Simulation summary

AgRh3La2 (R-3m, #166) by vdW-DF3-opt1 -> density of states within about 0.2 eV of the Fermi level 0.627 states/eV per atom
Au3Sr4Sb (I4/mmm, #139), (001)-plane biaxial strain: +2% by hybrid DFT (HSE06) -> density of states within about 0.2 eV of the Fermi level 0.465 states/eV per atom, energy relative to the unstrained cell 6.345 meV/atom, mean in-plane stress, positive in tension 1.475 GPa
Al2RhFe (P4/mmm, #123) by DFT (r2SCAN) -> density of states within about 0.2 eV of the Fermi level 0.598 states/eV per atom, mean Fermi velocity 3.512 10⁵ m/s, spin polarisation near the Fermi level -60.85 %, shear modulus (Hill average) 105.9 GPa, Young's modulus (Hill average) 270.0 GPa, elastic constant C11 284.3 GPa
C54 titanium disilicide (Fddd, #70), +1.5% [100]/[001] shear strain by BLYP -> density of states within about 0.2 eV of the Fermi level 0.394 states/eV per atom, energy relative to the unstrained cell 0.995 meV/atom, shear stress 1.393 GPa
AgAuO2 (Cmcm), on the lattice of NaAuO2 by optB86b-vdW -> density of states within about 0.2 eV of the Fermi level 0.128 states/eV per atom
VHfSi (P-62m, #189) by DFT (LDA) -> density of states within about 0.2 eV of the Fermi level 1.168 states/eV per atom, spin polarisation near the Fermi level 29.29 %, largest spin moment on one atom 0.362 μB
Mo5NbTi (Fmm2, #42) by DFT (LDA) -> density of states within about 0.2 eV of the Fermi level 0.806 states/eV per atom
Ag3Pt (Pm-3m, #221), at 4 GPa by M11-L (remark: doubtful: the k-mesh, or the interpolation on it, may be too coarse) -> density of states within about 0.2 eV of the Fermi level 0.228 states/eV per atom, mean Fermi velocity 10.47 10⁵ m/s
CuAu3 (Pm-3m, #221), +2% (110) biaxial strain, out-of-plane dimension fixed by DFT (r2SCAN) (remark: doubtful) -> density of states within about 0.2 eV of the Fermi level 0.324 states/eV per atom, mean Fermi velocity 9.184 10⁵ m/s
rutile-type ruthenium oxide, (001)-plane biaxial strain: -2% by DFT-PBEsol -> density of states within about 0.2 eV of the Fermi level 0.556 states/eV per atom, energy relative to the unstrained cell 11.97 meV/atom, mean in-plane stress, positive in tension -9.319 GPa
Ca2TiRh3 (R-3m) by DFT-PBEsol -> density of states within about 0.2 eV of the Fermi level 0.808 states/eV per atom
RuZrSi (P-62m, #189) by hybrid DFT (HSE06) -> density of states within about 0.2 eV of the Fermi level 0.306 states/eV per atom
Ru6MoCr (P-6m2, #187), ε_[11-20] = +2%, uniaxial by DFT (r2SCAN) -> density of states within about 0.2 eV of the Fermi level 1.050 states/eV per atom, energy relative to the unstrained cell 6.858 meV/atom, uniaxial stress, positive in tension 7.752 GPa
Ga2Mg5Sr (Immm, #71) by DFT (r2SCAN) -> density of states within about 0.2 eV of the Fermi level 0.360 states/eV per atom
Nb2LaSi2C (P4/mmm, #123) by DFT-PBEsol -> density of states within about 0.2 eV of the Fermi level 0.523 states/eV per atom
AuSe2Br6 (P-1, #2), at 2 GPa by MS-B86bl -> density of states within about 0.2 eV of the Fermi level 0.302 states/eV per atom